DFT results

K2Sb4S7 [C2/c] | r²SCAN+rVV10 | stiffness coefficient c$_{46}$: -1.4 GPa
Ir2S3 [R-3c] | r²SCAN | average volume per atom: 16.4 Å³/atom
V-Mn compound V$_3$Mn$_2$ [P4/mmm, No. 123] | r²SCAN | reflectance at 450 nm: 50 % | reflectance at 550 nm: 51 % | reflectance at 633 nm: 50 % | reflectance at 650 nm: 50 %
Mg-In-Ga compound Mg$_3$In$_4$Ga [C2/m, No. 12] | r²SCAN | imaginary dielectric function ε$_2$ (interband only) at 0.5 eV: 115 | imaginary dielectric function ε$_2$ (interband only) at 0.75 eV: 98 | imaginary dielectric function ε$_2$ (interband only) at 1 eV: 72 | imaginary dielectric function ε$_2$ (interband only) at 1.25 eV: 48 | imaginary dielectric function ε$_2$ (interband only) at 1.5 eV: 30 | imaginary dielectric function ε$_2$ (interband only) at 2 eV: 21
cobalt manganese selenide (Co$_5$MnSe$_8$) [F$\bar{4}$3m, No. 216] | r²SCAN | dE_g/dP: -18.6 meV/GPa | calculated hydrostatic deformation potential of the gap (dE_g/dlnV): 1.64 eV | calculated rate of change of the minimum vertical gap with the natural logarithm of volume: 0.96 eV | logarithmic volume derivative of the magnetic moment: 0.55 | hydrostatic bulk modulus: 88.3 GPa
Ba-Mg-Zn compound Ba$_3$Mg$_8$Zn [R3m, No. 160] | r²SCAN | density: 2.97 g/cm3
Ca-Zn compound Ca$_5$Zn$_6$ [Cmmm, No. 65] | r²SCAN | bandwidth of hyperbolic dispersion: 0.00 eV | absorptive part ε$_2$ of the interband dielectric function averaged from 800 to 2500 nm: 31
Y8Si3PS4 [R-3m] | r²SCAN | occupied S 3p band centre relative to E$_F$: -4.65 eV
VTlO$_2$F$_2$ [P2$_1$/m, No. 11] | r²SCAN | effective mass of electrons: 2.30 m_0
magnesium tantalum rhodium antimonide (MgTa$_2$Rh$_3$Sb$_3$) [Cc, No. 9] | r²SCAN shifted to the HSE06 gap | zero-frequency electronic refractive index: 3.88 | ion-clamped dielectric constant: 15.1 | real part of the complex refractive index at 589 nm: 5.04 | long-wavelength refractive-index anisotropy: 0.019 | Δn(589 nm): 0.259 | direct absorption edge (α = 1 μm⁻¹): 1.99 eV
V-W-Fe compound V$_5$W$_4$Fe [P4/mmm, No. 123] | r²SCAN | magnitude of m$_s$(Fe) with SOC: 2.40 Bohr magnetons | total spin moment M$_{spin}$ with spin–orbit coupling (SOC): 0.32 μB per formula unit
IrGe$_{13}$Si$_{17}$P [Pm, No. 6] | r²SCAN | g(E$_F$): 0.080 per eV per atom
Mg-Sn compound MgSn$_5$ [C2/m, No. 12] | r²SCAN | Sn 5s partial density of states at the Fermi level per eV per Sn atom: 0.086 | Sn 5p partial density of states at the Fermi level per eV per Sn atom: 0.47
Ba2ZrIrO6 [Fm-3m] | r²SCAN | magnetic polarization J: 0.084 T | degree of spin polarisation at the Fermi energy: -100 %
Sr2PdAlO6 [I4/m] | HSE | calculated energy gap for one spin direction: 2.20 eV
chromium americium sulfide (CrAmS$_3$) [Pnma, No. 62] | r²SCAN | magnetization M: 1.80 Bohr magnetons per atom
Sc-Co-Pt compound Sc$_4$CoPt$_3$ [I4/mmm, No. 139] | r²SCAN | bandwidth of hyperbolic dispersion: 0.00 eV | absorptive part ε$_2$ of the interband dielectric function averaged from 800 to 2500 nm: 29
C$_{18}$H$_{32}$N$_8$O$_2$ [P$\bar{1}$, No. 2] | r²SCAN+rVV10 | hole mass m$_h$ at 2 degrees from [111]: 15 m_0
Ga$_2$Li$_2$Se$_3$S [C2, No. 5] | r²SCAN | shortest Ga–S distance: 2.30 Å | shortest Ga–Se distance: 2.41 Å | shortest Li–S distance: 2.44 Å
Rh-Au-Ga compound RhAuGa$_4$ [Imma, No. 74] | r²SCAN | imaginary dielectric function ε$_2$ (interband only) at 0.5 eV: 115 | imaginary dielectric function ε$_2$ (interband only) at 0.75 eV: 65 | imaginary dielectric function ε$_2$ (interband only) at 1 eV: 31 | imaginary dielectric function ε$_2$ (interband only) at 1.25 eV: 20 | imaginary dielectric function ε$_2$ (interband only) at 1.5 eV: 15 | imaginary dielectric function ε$_2$ (interband only) at 2 eV: 9.4
Ag$_2$ICl$_2$ [Immm, No. 71] | r²SCAN+rVV10 | Ag 4d partial density of states at the Fermi level per eV per Ag atom: 0.32 | I 5p partial density of states at the Fermi level per eV per I atom: 0.70 | Cl 3p partial density of states at the Fermi level per eV per Cl atom: 0.28
MgCuAu4Zn2 [R-3m] | r²SCAN | g(E$_F$): 0.25 per eV per atom
C$_{14}$H$_8$CuF$_4$N$_4$O$_4$ [P$\bar{1}$, No. 2] | r²SCAN+rVV10 | magnetic polarization J: 0.032 T
Rb2AuHCl6 [I4/mmm] | r²SCAN+rVV10 | calculated VBM–CBM gap: 1.79 eV
Ga$_4$Hg$_{11}$P$_4$Cl$_{16}$ [C2/m, No. 12] | HSE | calculated direct band gap: 3.01 eV | calculated E$_{gap}$ with SO coupling: 2.79 eV | calculated lowest direct energy gap with spin–orbit effects: 3.08 eV
CsGeClF$_2$ [P2$_1$/m, No. 11] | r²SCAN+rVV10 | Cs 5p PDOS per atom integrated over occupied states: 6.0 | cesium 5p band centre (filled states only, valence band top at zero): -6.77 eV | Ge 4s PDOS per atom integrated over occupied states: 1.6 | germanium 4s band centre (filled states only, valence band top at zero): -4.66 eV | Ge 4p PDOS per atom integrated over occupied states: 1.2 | germanium 4p band centre (filled states only, valence band top at zero): -3.23 eV
Na3BN2 [P21/c] | r²SCAN | dE_g/dP: 78.8 meV/GPa | calculated hydrostatic deformation potential of the gap (dE_g/dlnV): -4.01 eV | calculated rate of change of the minimum vertical gap with the natural logarithm of volume: -4.04 eV | hydrostatic bulk modulus: 50.9 GPa
Sr$_2$CoP$_2$O$_8$ [P2$_1$/c, No. 14] | r²SCAN+U | dE_g/dP: -5.7 meV/GPa | calculated hydrostatic deformation potential of the gap (dE_g/dlnV): 0.41 eV | calculated rate of change of the minimum vertical gap with the natural logarithm of volume: 0.19 eV | logarithmic volume derivative of the magnetic moment: 0.00 | hydrostatic bulk modulus: 72.7 GPa
rubidium cobalt iridium sulfide (RbCoIrS$_3$) [P2$_1$/m, No. 11] | r²SCAN | average atomic basin volume of rubidium from Bader analysis: 27.2 Å3 | average atomic basin volume of cobalt from Bader analysis: 11.3 Å3 | average atomic basin volume of iridium from Bader analysis: 15.8 Å3 | average atomic basin volume of sulfur from Bader analysis: 24.4 Å3
cesium rubidium magnesium fluoride (Cs$_2$RbMgF$_6$) [Fm$\bar{3}$m, No. 225] | r²SCAN | Cs 5p PDOS per atom integrated over occupied states: 5.9 | cesium 5p band centre (filled states only, valence band top at zero): -4.77 eV | Rb 4p PDOS per atom integrated over occupied states: 6.0 | rubidium 4p band centre (filled states only, valence band top at zero): -6.79 eV | F 2p PDOS per atom integrated over occupied states: 5.9 | fluorine 2p band centre (filled states only, valence band top at zero): -0.90 eV
strontium calcium vanadium oxide (SrCa$_3$V$_4$O$_{12}$) [Pm, No. 6] | r²SCAN+U shifted to the HSE06 gap | n$_b$(589 nm): 2.48 | principal index of refraction at λ = 589 nm with vibration direction 16° from c: 2.98 | index of refraction at 16° to the a-axis for a wavelength of 589 nm: 3.09
tin niobium telluride (SnNbTe$_2$) [P$\bar{6}$m2, No. 187] | r²SCAN+rVV10 | ΔE$_f$: -0.34 eV per atom